[rev-vdW-DF2] cyclo[CH₂CH₂CHCHCH]* on Al/Rh-terminated RhAl(110) (remark: this method missed its lab check): formation energy (against CH4(g) and H2(g)) = 4.23 eV
[rev-vdW-DF2] AlPd [P2₁3], (100)-oriented surface, outer planes as cut: AlPd/AlPd/Pd/Al at depths of 0.0/1.0/2.4/2.5 Å (remark: not checked against measurements): surface energy = 1.58 J/m2
[RPBE] CaF2-type cobalt disilicide, point defect Ti_Co (remark: not checked against measurements): lowest principal value of the elastic dipole (positive if it expands the crystal) = 1.3 eV, middle principal value of the elastic dipole (positive if it expands the crystal) = 17.2 eV, highest principal value of the elastic dipole (positive if it expands the crystal) = 17.2 eV
[RPBE on rescaled r²SCAN geometries] one additional O atom incorporated in an amorphous TiSi matrix, in one cell, at the highest saddle of the easiest endless path, with nearby atoms Si 1.70, Ti 2.05, Ti 2.21, Ti 2.44 Å away, without zero-point energy (remark: not checked against measurements; for H in metallic glasses such barriers are mostly above the measured ones; a learned potential made the glass): activation energy of permeation (per atom, from triplet O2 gas) = -1.43 eV